TaYLa2O7 (space group Cmcm, no. 63)
functional: r²SCAN shifted to the HSE06 gap
index of refraction for a-polarized light (589 nm): 2.08
refractive index at 589 nm for light polarized along b: 2.08
refractive index along the c axis at 589 nm: 2.05

NpLaBa2O6 (space group P2_1/c, no. 14)
functional: r²SCAN shifted to the HSE06 gap
refractive index for 589 nm light polarised at an angle of 62° to the a-axis: 1.99
refractive index at 589 nm for light polarized along b: 2.00
n (λ = 589 nm, E at 27° to c): 2.01